V_O–2F complex near the interface of a-HfO2 on a-In3GaZn2O8, 0.0 angstroms inside the HfO2 (amorphous) from interface 2 / DFT-r2SCAN (remark: one site in one model; includes a wider rearrangement of the stack; a lower structure may be missing; not checked against measurements) / EB (bound if positive) relative to 2 separate interstitial F atoms at 5.7 Å in a-HfO2, for EF = E_VBM(a-In3GaZn2O8) 0.15 eV / dissociation energy into 2 separate interstitial F atoms 5.7 Å into amorphous HfO2 (positive if bound), Fermi level at midgap in amorphous In3GaZn2O8 1.29 eV / interstitial-F binding energy (positive if bound) relative to 2 separate F_i 5.7 Å into amorphous HfO2, Fermi energy at the a-In3GaZn2O8 CBM 1.29 eV